First-principles data

Task: estimate the r2SCAN meta-GGA result for HfO2 (P42/nmc, #137) (under an applied pressure of 4 GPa).
Answer: calculated Eg (direct) 5.343 eV
In experiments on HfO2 (phase not stated) at ambient pressure, the smallest direct gap is 5.9 eV.